| compound | symmetry | theory | volume [Å³/atom] |
|---|---|---|---|
| orthorhombic K2LiSb2Sc | C222, no. 21 | r2SCAN | 32.3 |